PBEsol gives Pt8Ge [I4/mmm] a second-order elastic constant C33 of 310.0 GPa, a second-order elastic constant C44 of 75.84 GPa, a ν_VRH of 0.402, a longitudinal acoustic velocity (polycrystalline average) of 4.119 km/s, an aggregate shear-wave velocity VS of 1.667 km/s and a Debye temperature from elastic wave velocities of 228.1 K.
r²SCAN+SOC predicts that a Cd substitutional on Ag in AgAuZr2 [I4/mmm] (1-in-8 replacement) has an electronic density of states near the Fermi level (within about 0.4 eV) of 0.928 states/eV per atom.
LDA predicts that a nanosheet of ordered Zr0.25Ti0.75Se2 (remark: doubtful: the k-points may have missed a band edge, or a crossing of bands) has a VBM depth below vacuum of 5.6 eV.
HSE06 predicts that an Y substitutional on Nb in WC-type NbN (1-in-18 replacement) (remark: doubtful: it includes the strain energy of another functional's geometry) has a substitutional energy of 2.0 eV.
r2SCAN gives Y4SiAs2Se [I-4m2] an electronic density of states near the Fermi level (within about 0.4 eV) of 0.150 states/eV per atom.
HSE06 predicts that In substituting for Ge (next to 1 Ge, 3 Rh and 5 Y) in Y3RhGe3 [P-1] (1 in 12) has an electronic density of states near the Fermi level (within about 0.4 eV) of 0.473 states/eV per atom.
r2SCAN predicts that CuAu5 (010) [Amm2] (thickness t = 5.7 Å) has an electron work function of 5.2 eV.
LDA predicts that Bi2MgBa2 [Ibam] (remark: doubtful: it includes the strain energy of another functional's geometry) has a ΔHf of -0.9 eV/atom.
HSE06 gives a nanosheet of ZrSHBr (remark: doubtful) an E_vac − E_CBM of 4.3 eV.
PBEsol predicts that Cu8Ti [I4/mmm] has an electronic density of states near the Fermi level (within about 0.2 eV) of 0.711 states/eV per atom.
Experimentally, undoped Ta2O5 (phase not stated) has a band gap of 4.0 eV (approximate). HSE06 gives a Sb substitutional on Ta in Ta2O5 [Pmmn] (25% Sb doping) a calculated widest gap in the density of states around EF of 3.128 eV and a calculated electronic gap between occupied and empty levels of 3.128 eV.
LDA predicts that TlNi2Se2 (101) [I4/mmm] (thickness t = 7.3 Å) (remark: doubtful: it includes the strain energy of another functional's geometry) has a surface energy of 0.6 J/m2.
r2SCAN gives SnW4V [Amm2] a volume per atom of 16 A^3/atom.
PBEsol+DMFT gives a Na substitutional on Cu in 2H-CuYO2 (1-in-8 replacement) a maximum PM-phase persistent d-shell moment of 0.006 μ_B and a max. d-shell μ_inst of 0.387 μ_B.
PBEsol predicts that LuHOSe (010) [P21/m] (thickness t = 5.8 Å) has a calculated Eg (direct) of 2.545 eV.
HSE12s+SOC gives ordered ZnS0.75Te0.25 (11-20) [R3m] (thickness t = 5.9 Å) a calculated E_gap of 2.9 eV.
PBEsol+DMFT predicts that In2Pd2Sc (0001) [P-3m1] (thickness t = 5.5 Å) has a maximum PM-phase persistent d-shell moment of 0.000 μ_B, a max. d-shell μ_inst of 0.701 μ_B and a quasiparticle mass enhancement 1/Z of 1.003.
PBEsol predicts that Ni2IrLa [R3m] has a ΔHf of -0.3 eV/atom.
OFR2 predicts that Au substituting for Ag (next to 1 Ag and 11 Pt) in Pt13Ag3 [Amm2] (1 in 6) has an electronic density of states near the Fermi level (within about 0.4 eV) of 1.248 states/eV per atom.
PBEsol gives Cu3NiCo3 [Imm2] a unit-cell parameter a of 2.480 Å, a b-axis lattice constant of 3.485 Å, a c-axis lattice parameter of 17.46 Å, a crystal density of 9.376 g cm⁻³, an average nearest-neighbor distance ⟨dNN⟩ of 2.431 Å and a separation of the closest pair of atoms of 2.364 Å.
SG4 predicts that a Hg substitutional on Zn (next to 12 Zn) in Zn7Ta [Fm-3m] (1-in-28 replacement) has a substitutional energy of 0.3 eV.
r2SCAN gives the (100) surface of BaScSi [P4/nmm] (9.5 Å film) an average nearest-neighbor distance ⟨dNN⟩ of 2.945 Å, a slab thickness between the outermost nuclei of 7.928 Å and a separation of the closest pair of atoms of 2.682 Å.
PBEsol gives IrAlF6 [R-3] a lowest optical-branch frequency at the BZ center (negative for an imaginary mode) of 156.0 cm^-1.
PBEsol predicts that a neutral Al vacancy (5-fold site) in Ca2Au4InAl3 [P-4m2] (30-atom cell) has an electronic density of states near the Fermi level (within about 0.4 eV) of 0.439 states/eV per atom.
v2-sregTM predicts that a (010) film of MoPt5 (about 12 Å thick, with Au for the outermost Pt) has an electronic density of states near the Fermi level (within about 0.2 eV) of 0.698 states/eV per atom.
TM predicts that InSc5Y2N8 [C2/m] has a calculated widest gap in the density of states around EF of 0.466 eV and a calculated electronic gap between occupied and empty levels of 0.466 eV.
MACE-MPA-0 (machine-learned potential) predicts that Cd substituting for Pt (next to 3 Pt and 3 Te) in mitrofanovite Pt3Te4 [R-3m] (1 in 12) has a substitutional energy of 1.2 eV.
TM gives Cd3LiRbO4 [Cm] a calculated widest gap in the density of states around EF of 0.812 eV and a calculated electronic gap between occupied and empty levels of 0.812 eV.
r2SCAN gives VHfGe (100) [P4/nmm] (thickness t = 14.6 Å) an electronic density of states near the Fermi level (within about 0.2 eV) of 0.604 states/eV per atom.
r2SCAN predicts that Mg3Ge2 (100) [P43212] (thickness t = 10.6 Å) (remark: doubtful: it includes the strain energy of another functional's geometry) has a surface energy of 0.6 J/m2.
PBEsol gives a film, in (10-10) orientation, of Sn2Pd6Si (approximately 12 Å thick, indexed in the ordered unit cell, with Ag on the outermost Pd sites) an electronic density of states near the Fermi level (within about 0.2 eV) of 0.328 states/eV per atom.
r²SCAN+rVV10+SOC predicts that SnGa5P2As2Sb2 [Cm] (dopants on mutually distant sites) has a calculated electronic gap between occupied and empty levels of 0.000 eV.